orthorhombic Fe₂Co₃Si [Cmmm] / r2SCAN with spin–orbit coupling / Fe orbital magnetic moment (spin quantization axis along b): 0.055 Bohr magnetons / Si orbital magnetic moment (spin quantization axis along b): -0.002 Bohr magnetons / m_orb(Fe) for M ∥ a: 0.050 Bohr magnetons / m_orb(Si) for M ∥ a: -0.002 Bohr magnetons
tetragonal Sn₃O₄ [P4₂/mbc] / r2SCAN with spin–orbit coupling / Seebeck tensor component Saa at 900 K without doping: -664 μV/K / undoped c-axis Seebeck coefficient at 900 K: -628 μV/K